Simulation summary

## suspended 6-cation-layer-thick TiO2 membrane cut parallel to the (101) plane of anatase (I41/amd), 2×1 cell, bare, doped with 2 Al for Ti and 1 O vacancy per 39 Å² cell, dopants in the second cation layer
r2SCAN on r2SCAN+rVV10 geometries results
remark: the same calculation in r2SCAN+rVV10 missed its lab check
segregation energy relative to the film center (negative = favorable): -0.060 eV per Al